With rev-vdW-DF2, we obtain for Si3I6Cl2 in C2 a crystallographic density Dx of 3.73 g/cm^3.
Calculations on MoIrAl2 in P4/nmm, No. 129 with DFT-PBE yield a crystallographic density Dx of 9.67 g/cm^3, an energy above the convex hull of competing phases of 84 meV/atom, a cohesive energy (E_coh) of 5.68 eV atom⁻¹ and an electronic DOS g(EF) of 0.43 per eV per atom.